At the r2SCAN meta-GGA level, NdSc3Hf4O14 [R-3m, No. 166] shows a G-modulus of 95 GPa and an E-modulus of 243 GPa.